Calculated properties

We ran scalar-relativistic LDA on the Mg–Zr pair (neutral atoms, isolated) (ΔE = E_pair − ΣE_atom, lowest electronic state identified) (remark: not checked against measurements) and found that its two-body interaction energy at 0.5 Å separation is 980.1 eV, its two-body interaction energy at 0.6 Å separation is 545.6 eV, its two-body interaction energy at 0.7 Å separation is 321.8 eV, its two-body interaction energy at 0.8 Å separation is 204.1 eV, its two-body interaction energy at 0.9 Å separation is 137.1 eV and its two-body interaction energy at 1 Å separation is 94.99 eV.
When a single O-for-Pd substitution in the uppermost atomic plane of Pd(100) (O displaced from the lattice site after relaxation) is calculated with BEEF-vdW on rescaled rev-vdW-DF2 geometries (remark: the same calculation in rev-vdW-DF2 missed its lab check on pure metals), the energy to replace one palladium atom with oxygen, using gaseous H2O minus H2 as the source and solid palladium as the sink is 1.67 eV and the E_seg (vs. equivalent site 3.9 Å deep, negative when this site is preferred) is -1.62 eV.
We ran HSE06 on r2SCAN geometries on an O atom (bonded to 2 In and 1 Zn at 1.96 to 2.07 Å) in amorphous indium gallium zinc oxide with an atomic ratio of In:Ga:Zn = 4:1:1 (defect-free quenched configuration #2) (remark: such values missed their lab check; a learned potential made the glass) and found that its ¹⁷O NMR quadrupolar coupling parameter C_Q is 5.66 MHz.
We ran rev-vdW-DF2//r2SCAN+rVV10 on TiO2 (anatase) (101) surface, clean before treatment, with O loss of 3.4 atoms/nm² compensated by 2 F per lost O (1.16 nm^2 surface supercell) and found that its modification-induced vacuum level shift, measured against the potential deep inside the slab is 1.26 eV.